BaYSb (I4/mmm), on the lattice of BaYBi by LAK => computed electronic band gap 0.0 eV
intermetallic TiTaMoCo (F-43m, #216) by HSE06 => computed electronic band gap 0.0 eV
ordered Mg₀.₃₇₅Cd₀.₂₅Zn₀.₃₇₅O (Cm, #8), external pressure of 3 GPa by PBEsol => computed electronic band gap 0.6 eV
YAu2Sn2 (P4/nmm) by MS0 => computed electronic band gap 0.0 eV
Sb₂Te₃, two-dimensional crystal by HSE06@PBE => computed electronic band gap 1.1 eV
YbLa2O4I (P4/mmm), +3% biaxial strain in the (001) plane by LAK (remark: 4f levels left out) => computed electronic band gap 3.2 eV
Cs2CuMnI5Cl (Fmm2), spins up-up-down by HSEsol => computed electronic band gap 0.9 eV
intermetallic Co₃Ni (P4/mmm, #123) by PBEsol+DMFT => computed electronic band gap 0.0 eV